DFT results

rev-vdW-DF2 predicts that the reaction SiIN(C(CH3)(NCH3))(CH3)* → Me-amd* + SiI* on Ni/Si-terminated NiSi(010) (axes b < a < c) (Me-amd: N,N'-dimethylacetamidinate) (remark: the barrier may be too low, as DFT didn't follow the whole path) has a N-Si bond length in the transition state (breaking bond) of 2.42 Å, a magnitude of the imaginary vibrational wavenumber at the saddle point, slab kept rigid of 17 1/cm, a net Bader charge on the adsorbate in the activated complex of -1.67 e and a change in forward activation energy on including zero-point energy of -0.02 eV.